[r2SCAN+rVV10] adsorbate-free m-HfO2(001), etch step *OH + *OH → *O + H2O(g) (H2O forming from OH and a neighbouring OH; once the site has reacted with 2 HF), surface unit cell of 1.06 nm² (remark: the surface is metastable, as it has a lower form): O-H distance at the transition state (a bond that the reaction forms) = 1.11 Å, O-H distance at the transition state (a bond that the reaction breaks) = 1.32 Å, O-Hf distance at the transition state (a bond that the reaction breaks, shorter of two) = 2.18 Å, O-Hf distance at the transition state (a bond that the reaction breaks, longer of two) = 3.07 Å, lower bound on the transition state's imaginary frequency = 160 cm-1
[r2SCAN+rVV10] clean Mo(110) surface, reaction Hhfac → hfac* + H* (by O-H scission; Hhfac = hexafluoroacetylacetone (enol)), 1.12 nm² surface unit cell: O-H distance at the transition state (a bond that the reaction breaks) = 1.26 Å, lower bound on the transition state's imaginary frequency = 1446 cm-1